* CuAu3S2 (space group C2/m): r2SCAN theoretical density 8.95 g/cc, E_hull (compound itself excluded from the hull) 100 meV per atom, E_coh 3.40 eV per atom